First-principles data

r²SCAN+D3(BJ)-ATM gives the (11-20) surface of AlIn₄N₂Sb₃ (No. 160) (6.2 Å thick film) (remark: doubtful: it includes the strain energy of another functional's geometry) a surface energy σ of 0.4 J/m2.

PBE gives the (11-20) surface of ordered Cd₀.₂₅Zn₀.₇₅S (No. 156) (9.8 Å thick film) an average nearest-neighbor distance of 2.337 Å, a z_max − z_min of the slab's atomic positions of 8.696 Å and a min. internuclear distance of 2.259 Å.

PBEsol predicts that carbon-site boron (site 5 of 6) in GeSi₅C₆ (No. 156) (1-in-24 replacement) has a cell length a of 3.110 Å, a cell length c of 15.33 Å, a mean distance between the dopant and its 4 nearest neighbours of 1.952 Å and a change in cell volume per atom of 0.902 %.

r²SCAN+D3(BJ) predicts that tellurium-site bromine (next to 3 Ta) in MoTaSe₂Te₂ (No. 156) (1-in-8 replacement) has a ΔE_sub of -1.3 eV.

PBE predicts that bismuth-site tin in rhombohedral bismuth ferrite (No. 161) (1-in-6 replacement) has a cell length a of 5.573 Å, a cell length c of 14.11 Å, a mean distance between the dopant and its 6 nearest neighbours of 2.162 Å and a change in cell volume per atom of -1.244 %.

PBEsol gives the (010) surface of Sb4Se3Te3 (C2/m) (4.1 Å film) an ionisation energy of 5.1 eV.

PW91 gives the (100) surface of MnCoKAs₂ (No. 119) (7.6 Å thick film) a total magnetic moment per atom of 0.6 Bohr magnetons per atom.

MACE-MPA-0 (machine-learned potential) gives In₃PAsSb (No. 44) an E_f of -0.2 eV/atom.